At the PBEsol on HSE06 geometries level, an Ag substitutional on Sn in rutile stannic oxide (charge 0, spin 1/2, about C2h symmetry, nucleus: Sn with 6 O at 2.06 to 2.07 Å, 5.73 Å from the atom with the most spin, mean of 4 alike) (remark: the isotropic part lacks core polarization) shows a ¹¹⁹Sn isotropic hyperfine parameter of 8.26 MHz and an anisotropic ¹¹⁹Sn hyperfine coupling constant b (A∥ = a + 2b) of -0.12 MHz.